Compound, Space group, System, Method, Remark, Result
OH-terminated α-cristobalite SiO2(101) with 4.9 single Si-OH groups per nm², -, "band of the O-H stretch of weakly hydrogen-bonded OH bonded to Si (one mode per cell) at the reacting site before the step O-MoOCl3* + H2S → O-MoOCl2(SH)* + HCl (earlier: MoOCl4 binds at O-H and loses Cl as HCl), 1.6 nm² cell", DFT (PBEsol), "not checked against measurements; rough, from few k-points", "infrared intensity (per cell, summed over both in-plane directions) 5.8 km/mol"
pristine AlN(10-10), -, "surface N atom (bonded to 3 Al, and to Hf of the adsorbate; level with the adsorbate-free surface's top heavy atom) beside reacted Hf(NEtMe)4 (split into C9H24HfN3 (on Al and N) and C3H8N (on Al)), coverage 0.59 per nm²", r2SCAN ΔSCF on r2SCAN+rVV10 geometries, "its lab check passed, but had no case like this; other products may be lower", "core-level N 1s binding energy (from the vacuum level of the adsorbate-free surface, calibrated to one measured line) 400.94 eV; core-level N 1s binding-energy shift (relative to the substrate's own line) -0.17 eV; initial-state part of the N 1s shift (relative to the substrate's own line) -0.03 eV; final-state (screening) part of the N 1s shift (relative to the substrate's own line) -0.14 eV"
gas-phase dissociation SbCl2(OtBu)⁻ → SbCl(OtBu)⁻ + Cl, -, -, ωB97M-V//ωB97X-D3(BJ), not checked against measurements, dissociation energy at 0 K 3.50 eV
amorphous phase of In-Ga-Zn-O with 2:3:1 cation stoichiometry, -, "O atom (bonded to 3 Ga; 3.64 Å from the defect) at interstitial H (charge -1; as a hydroxyl; nearest metals Zn at 2.3 Å, Zn at 2.4 Å, In at 2.6 Å, Ga at 2.6 Å and Ga at 2.7 Å)", HSE06 on r2SCAN geometries, "such values missed their lab check; a learned potential made the glass; metals trap two of the electrons, and in HSE06 such forms are almost never as stable as charge +1; includes a lasting rearrangement of the glass", quadrupole coupling C_Q of ¹⁷O 5.21 MHz
C-type Y2O3, -, "Ge–Ge complex (Ge_Y–Ge_Y), charge -1, spin 1/2, on the Y site with 6 O at a mean 2.28 Å and the Y site with 6 O at a mean 2.28 Å, about C1 symmetry, nucleus: Ge with 3 O at 1.78 to 1.87 Å, part of the defect and with the most spin", DD-PBE0 on HSE06 geometries, this charge is never the stable one; the isotropic part lacks core polarization, isotropic ⁷³Ge hyperfine coupling a -795 MHz; axial ⁷³Ge hyperfine coupling b (A∥ = a + 2b) -19.1 MHz
amorphous phase of In-Ga-Zn-O with 3:2:1 cation stoichiometry, -, "Ga atom (bonded to 5 O at 1.86 to 2.21 Å), defect-free, quenched sample 3", HSE06 on r2SCAN geometries, such values missed their lab check; a learned potential made the glass, quadrupole coupling C_Q of ⁷¹Ga 18.6 MHz
Nb, No. 229, "sulfur replacing niobium at the pure screw (1/2)⟨111⟩ dislocation, Burgers vector 1/2⟨111⟩, line along ⟨111⟩, one defect per 8.5 Å of line", RPBE on PBEsol geometries, the same calculation in r2SCAN missed its lab check in other metals, binding energy to the dislocation (positive if they attract) 0.86 eV
SiH2Cl2 adsorbed on Ni/Si-terminated NiSi(111) precovered with 7.8 Ni per nm², -, 1.16 nm² cell, r2SCAN+rVV10//rev-vdW-DF2, the same calculation in rev-vdW-DF2 missed its lab check on clean surfaces; a pose with a barely broken bond is lower; an adsorbed state may be short-lived; it may split as it lands; it binds differently on the clean surface, change in adsorption energy from the clean surface (positive if weaker) -1.80 eV
β-ZrF4(-111) surface, -, "reaction Zr* + 4 F* + 4 SiBr4(g) → Zr vacancy + ZrBr4(g) + 4 SiFBr3(g) at a top Zr atom (originally bonded to 6 F), 1.80 nm² cell", RPBE//r2SCAN+rVV10, r2SCAN+rVV10 missed its lab check on which materials etch, overall reaction energy per atom removed -0.37 eV
an interstitial O2 molecule in amorphous In-Ga-Zn oxide (In:Ga:Zn = 1:1:2), -, "at a site beside a void where it rests at charge 0 as a triplet O2 molecule, with O bonded to no metal, and O bonded to no metal", HSE06 (relaxed in HSE06), "a learned potential made the glass; not checked against measurements, and a related check on crystals missed; one site in one model; includes a lasting rearrangement of the glass", transition level below conduction band (0/-2) 0.60 eV; transition level below conduction band (0/-1) 0.67 eV; transition level below conduction band (-1/-2) 0.54 eV
a-GaZnO (Ga:Zn = 1:2), -, "O atom (bonded to 1 Ga and 3 Zn; 2.26 Å from the defect) at an O vacancy (charge +2; the missing O was bonded to 1 Ga and 2 Zn; nearest metals Zn at 1.7 Å, Ga at 2.6 Å, Zn at 3.1 Å, Zn at 3.2 Å and Ga at 3.3 Å)", HSE06 on r2SCAN geometries, "such values missed their lab check; a learned potential made the glass; the sign means little, as η is near 1", quadrupole coupling C_Q of ¹⁷O 1.19 MHz
zinc-blende GaAs, F-43m, "Be on Ga's site next to Ga on As's site, charge -1, atom: Be with 3 As at 2.21 Å, part of the defect", HSE06 ΔSCF on r2SCAN geometries, "such values missed their lab check, which had only other elements; one k-point can split like atoms by about 0.3 eV", core-level Be 1s binding-energy shift (relative to Be on Ga's site at charge -1) 0.57 eV
rutile GeO2, No. 136, "substitutional Au impurity at the Ge site (Au_Ge), in its lowest form at each charge", DD-r2SCAN, the supercell may bias an open shell's anisotropy; not checked against measurements, lowest principal value of the elastic dipole (positive if it expands the crystal) (charge 0) 10.5 eV; middle principal value of the elastic dipole (positive if it expands the crystal) (charge 0) 16.6 eV; highest principal value of the elastic dipole (positive if it expands the crystal) (charge 0) 21.7 eV
Mo(cyclo-CCHCHCHCH)(CH2CHCH2)(CO)2* → Mo(CH2CHCH2)(CO)2* + cyclo-CCHCHCHCH* on Mo(110), -, -, harmonic transition-state theory on RPBE//rev-vdW-DF2, "an adsorbate's ring lies on the surface, and has nearly left its metal", log10 of the forward rate constant in s⁻¹ (200 °C) 8.8; log10 of the forward rate constant in s⁻¹ (300 °C) 9.5; log10 of the forward rate constant in s⁻¹ (400 °C) 10.0
gas-phase dissociative electron attachment e⁻ + Ta(NEt)F3 → Ta(NEt)F2⁻ + F, -, -, CCSD(T)//ωB97X-D3(BJ), not checked against measurements, thermochemical threshold energy at 0 K 4.99 eV
tetragonal SrTiO3, I4/mcm, "Al on Ti's site next to Nb on Ti's site, charge 0", DFT (r2SCAN), -, Bader charge of Sr (mean over 3 atoms 4.7 Å from the defect's centre) 1.62 e